Computed values

Task: estimate the PBEsol on rescaled r2SCAN geometries result for the P_i defect in molybdenum mononitride (Pnma) (preferred site, P chemical potential from P2(g)) (remark: not checked against measurements; the defect's cell may have distorted, which slightly raises its energy; the small cell strains the interstitial, raising its energy).
Answer: solution energy E_sol excluding zero-point energy 3.48 eV and solution energy including r2SCAN zero-point energy 3.54 eV

Task: estimate the r2SCAN+rVV10 on rescaled r2SCAN geometries result for interstitial B in Mo2C (Pbcn) (most stable site, B next to 6 Mo and 2 C, B taken from B2H6 with release of H2) (remark: not checked against measurements).
Answer: solution energy E_sol excluding zero-point energy 0.73 eV and solution energy including r2SCAN zero-point energy 0.41 eV

Q: What does optB86b-vdW on r2SCAN geometries give for the Ir_Ti defect in titanium (P6_3/mmc) (remark: not checked against measurements)?
A: The solution energy of Ir relative to bulk Ir is -1.24 eV.

Task: estimate the RPBE on r2SCAN geometries result for Ir on N's site in Ta2N (P-31m) (the lowest of the inequivalent sites) (remark: not checked against measurements).
Answer: E_sol(Ir) vs. bulk Ir and N2 6.29 eV

Q: What does PBE0-D3(BJ) on r2SCAN+rVV10 geometries give for one Cl2 molecule in organosilicate glass (SiCOH) with CH3/Si = 1 (Si22C22O33H66 model) (lowest-energy solute site in one amorphous cell, centred 1.9 Å from the nearest atom of the solute-free host, minimum solute–host separation r(Cl–H) = 2.66 Å) (remark: not checked against measurements; the glass is a bond-switching model; for the intact gas, which may also react with the glass)?
A: The solution energy E_sol (gas-phase reference, negative = bound) is -0.28 eV.

Q: What does optB86b-vdW on r2SCAN geometries give for the Al_Si defect in titanium monosilicide (Pnma) (element-rich limits at μi = μi(pure element) or where a vacancy formation energy reaches zero, other compounds neglected) (remark: not checked against measurements)?
A: The Al impurity formation energy in the Ti-rich limit, referenced to bulk Al is -0.66 eV and the Al impurity formation energy in the Si-rich limit, referenced to bulk Al is 0.89 eV.

Q: What does r2SCAN meta-GGA give for Sb interstitial in a-AlN (charge state +2, EF at midgap, averaged over the lowest-energy site of each cell) (remark: not checked against measurements; a learned potential made the glass; the glass settled further in some cells)?
A: The solution energy relative to bulk Sb is 3.60 eV and the solution energy (atomic Sb reference) is 1.06 eV.

Task: estimate the r2SCAN meta-GGA result for the Cd_C defect in niobium carbide (Fm-3m) (element-rich limits at μi = μi(pure element) or where a vacancy formation energy reaches zero, other compounds neglected) (remark: not checked against measurements).
Answer: Cd impurity formation energy in the Nb-rich limit, referenced to bulk Cd 6.12 eV and Cd impurity formation energy in the C-rich limit, referenced to bulk Cd 6.18 eV

Q: What does RPBE on rescaled r2SCAN geometries give for the P_i defect in TiAlN2 (I4_1/amd) (preferred site, P chemical potential from P2(g)) (remark: not checked against measurements; the small cell strains the interstitial, raising its energy)?
A: The solution energy E_sol excluding zero-point energy is 6.27 eV and the solution energy including r2SCAN zero-point energy is 6.33 eV.

Q: What does optB86b-vdW on r2SCAN geometries give for the Mg_i defect in iridium monosilicide (Pnma) (remark: not checked against measurements; it pushes an atom of Ir off its site)?
A: The solution energy of Mg relative to bulk Mg is 1.48 eV.

Q: What does optB86b-vdW on r2SCAN geometries give for Cr on Ti's site in Ti2CN (I41/amd) (an ordered alloy) (remark: not checked against measurements)?
A: The solution energy of Cr relative to bulk Cr and bulk Ti is 2.58 eV.

Task: estimate the RPBE on r2SCAN geometries result for the Os_Si defect in pentatitanium trisilicide (P6_3/mcm) (remark: not checked against measurements).
Answer: solution energy of Os relative to bulk Os and bulk Si 1.72 eV